Simulation summary

Calculations on As on Ga's site with added H near the interface of Al2O3 on cation-terminated In0.5Ga0.5As(001) (3.1 Å deep in In₀.₅Ga₀.₅As, from interface 1 at its cation-terminated top (001) face bordering Al₂O₃) with TASK (remark: one site in one model; the passivant doesn't stay bonded at the defect; its depth differs with its charge; the same calculation in HSE06 missed its lab check) yield a transition level above valence band of In0.5Ga0.5As (+1/-1) of 0.77 eV.